Computed values

Compound, Case, Functional, "P–Ge separation averaged over 3 neighbours of the defect's phosphorus atom (64-site supercell, single-k-point sampling) [Å]", Total spin magnetic moment [Bohr magnetons]
Ge, "(As_Ge–P_Ge) defect complex, at the measured lattice, charge 0, C3v symmetry", DFT (r2SCAN), 2.330, 0